r2SCAN gives an O atom (bonded to 1 In, 1 Ga and 1 Zn; 3.25 Å from the defect) at an O vacancy (charge 0; the missing O was bonded to 1 In and 2 Zn; nearest metals Zn at 1.9 Å, In at 1.9 Å, Zn at 2.3 Å, Ga at 2.8 Å and Ga at 3.0 Å) in amorphous InGaZnO4 (remark: not checked against measurements; a learned potential made the glass; with the core hole its sign may differ) an initial-state O 1s binding-energy shift (relative to its element's mean in the defect-free film) of 0.05 eV and an initial-state O 1s binding-energy shift (relative to the same atom without the defect) of 0.02 eV.